Calculations on the (110) facet of luzonite-type In₀.₇₅Ga₀.₂₅As (P4̄3m, cubic) (InGaAs₂ termination above As, from the bulk band edges) with r2SCAN+rVV10 yield an ionization potential (IP) of 5.16 eV.

With HSE06 on a learned potential's paths, we obtain for lanthanum diffusing interstitially in G-lanthanum disilicate (ion charge: 3, path: the easiest) a migration energy barrier of 1.91 eV.

With r²SCAN, we obtain for the (001) surface of Zr3TiBi2 (Immm) (ending in Zr over Bi) an out-of-plane displacement of outer zirconium atoms (positive away from the slab centre) of -0.41 Å.

With r2SCAN+rVV10, we obtain for the (001) surface of Ba2TiS4 (Pnma) (ending in Ba over 2 S) an E_surf of 0.42 J/m².